Simulation summary

PBEsol on rescaled r²SCAN geometries (VASP) gives Na in an interstitial site at the coherent twin boundary with (111) twin plane in InP (space group F-43m) (rotational twin, charge state +1) (remark: not checked against measurements; uncertain by about 0.005 eV from the potential step across the fault) a minimum segregation energy over sites in the planar fault, for the side of the polar fault on which the defect has the lower energy, negative if bound to the fault of -0.288 eV.
r²SCAN+rVV10 gives one Ag atom on free-standing monolayer 1H-WSe2 with one Se vacancy in the upper face (at the transition state for passing through) a height above the mid-plane of the sheet of -1.54 Å, a Bader charge of Ag of -0.02 e, a Hirshfeld spin moment of Ag of 0.05 Bohr magnetons, a total magnetisation of 1 Bohr magnetons, a shortest silver–selenium distance of 2.34 Å and a shortest silver–tungsten distance of 2.52 Å.
HSE06 on r²SCAN+rVV10 geometries gives P21/c HfO2 (film constrained in plane to the (011) net of the polar phase, biaxially strained by 0%, in its own energetically favored orientation) (remark: not checked against measurements) an energy above the polar Pca2_1 film of 22.1 meV per formula unit.
transition-state theory on rev-vdW-DF2//r²SCAN+rVV10 gives bis(acetylacetonato)dioxomolybdenum adsorbed on a full inhibitor layer of (dimethylamino)trimethylsilane (bound by SiMe3(NMe2) → SiC5H14N* + ½ H2; 2.0 per nm²), less one molecule per cell, on bare molybdenum(110) (simulation cell cross-section 1.54 nm²) (remark: not checked against measurements; its electronic state is in doubt; with estimated vibrations) an activation energy of non-dissociative desorption at 250 °C (Arrhenius) of 5.21 eV, a lg(k_des/s⁻¹), molecular desorption, T = 150 °C of -39.9, a lg(k_des/s⁻¹), molecular desorption, T = 250 °C of -28.0 and a lg(k_des/s⁻¹), molecular desorption, T = 350 °C of -20.0.
PBEsol at r²SCAN's lattice gives C at the O position paired with H in an interstitial position in β-Ga2O3 (charge +1, at a 3-fold site of O, C1 symmetry, local vibrational mode: the 2nd highest of 4, a bend or wag of H across its bond to O) a vibrational wavenumber in the harmonic approximation using a cell with 80 sites and a single k point of 1367 1/cm.
HSE06 on r²SCAN geometries predicts that the recoil ejection of Cl from the surface of Si(100)-(2×1), with one H on each dimer atom, then modified (added HCl: 2.5 per nm²) (kick along the outward normal to the Cl atom, which has 1 Cl-Si bond to the surface and is outermost, 1.18 nm² cell at 0 K) (remark: the same calculation in r2SCAN missed its lab check on differences between elements' cohesive energies) has an E_removal (neutral Cl to infinite separation, unrelaxed) of 4.51 eV.
LAK with a full core hole on r²SCAN geometries gives an O atom (neighbours Ga at 1.86 Å (which has 4 O), Zn at 1.99 Å (4 O), Zn at 2.00 Å (5 O), In at 2.42 Å (6 O); 2.08 Å from the defect) at an O vacancy (charge +2; the missing O was bonded to 2 In and 2 Zn; nearest metals Zn at 2.3 Å, In at 2.4 Å, Zn at 2.5 Å, In at 2.6 Å and Zn at 3.0 Å) in amorphous In-Ga-Zn oxide (In:Ga:Zn = 5:1:6) (1 eV broadening, energy scale calibrated to ZnO's measured peak) (remark: such values missed their lab check; a learned potential made the glass) a X-ray absorption onset E_onset at the O K edge (0.25 Mb criterion) of 532.05 eV, an O K-edge XAS centroid (528–548 eV) of 538.83 eV, an O K-edge XANES peak energy (peak 1 of 4) of 534.6 eV, an energy of the 2nd of 4 maxima in the oxygen K-edge X-ray absorption spectrum of 537.7 eV, an O K-edge XANES peak position (peak 3 of 4) of 539.7 eV and an energy of the 4th of 4 peaks in the oxygen K-edge X-ray absorption spectrum of 543.9 eV.
GGA-PBEsol gives MgO in the B1 (NaCl) phase ((001)-oriented film under -2% biaxial strain, space group I4/mmm, pseudocubic axes with a ≤ b, single domain, 0 K, constant strain) (remark: not checked against measurements; r2SCAN+rVV10 misses the rise in permittivity seen in real (Be,Mg)O films) a ΔD/(ε_0 ΔE) normal to the film between E = ±1 MV/cm of 12.7, a field-induced polarization perpendicular to the film at 1 MV/cm of 1.04 μC/cm2 and a dielectric energy storage density under a field of 1 MV/cm perpendicular to the film of 0.52 J/cm³.
r²SCAN+rVV10 gives the tetragonal (P42/nmc) phase of ZrO2 doped with Cd on 9.38% of cation sites, with 4.69% of the O sites vacant for charge compensation (stress-free, Zr29Cd3O61 SQS supercell, one configuration) (remark: the tetragonal cell is distorted, and is tetragonal only on average) a mean q_B(Cd) of 1.35 e, a mean q_B(Zr) of 2.69 e and a mean q_B(O) of -1.34 e.
r²SCAN+rVV10 gives an inhibitor layer of methanesulfonic acid (bound by MeSO3H → CH3SO3* + ½ H2) on TiN(100) (clean surface) (simulation cell cross-section 1.78 nm²) (remark: this method missed its lab check on layers' densities and losses) a ΔE per molecule added, θ = 3.9 → 4.5 nm⁻² of -2.84 eV, a ΔE per molecule added, θ = 4.5 → 5 nm⁻² of -2.83 eV and a ΔE per molecule added, θ = 5 → 5.6 nm⁻² of -2.88 eV.
r2SCAN meta-GGA predicts that V_O in amorphous In-Ga-Zn-O (In:Ga:Zn = 2:1:1 at. ratio) (model 2 (171 atoms/cell)) (remark: a learned potential made the glass; not checked against measurements; corrected for the glass's own relaxation) has a percolation barrier for migration, referenced to the deepest site, charge +2 of 1.11 eV.
LAK + Boltzmann transport with a constant mean free path predicts that Hf2Ga (space group I4/mcm) (r2SCAN lattice parameters and atomic positions) (remark: the same calculation in r2SCAN missed its lab check) has an initial slope dρ_H/dB of the ordinary Hall resistivity for B ∥ a at 295 K (negative if electron-like) of 0.508 ×10⁻¹⁰ m³/C, an initial slope dρ_H/dB of the ordinary Hall resistivity at 295 K for B ∥ c (negative if electron-like) of 5.04 ×10⁻¹⁰ m³/C and a 295 K ordinary Hall coeff. (low field, avg. over directions, − for electrons, + for holes) of 2.02 ×10⁻¹⁰ m³/C.